DFT results

According to r2SCAN on HSE06 geometries, scandium replacing silicon complexed with a fluorine interstitial defect in 4H-SiC (P6₃mc) (4H, k site of the Si sublattice, charge state +1 with S = 1/2, near-Cs symmetry) has a net spin on all the C atoms of 0.86 electrons, a net spin on all the F atoms of 0.02 electrons, a net spin on all the Sc atoms of 0.09 electrons and a net spin on all the Si atoms of 0.03 electrons.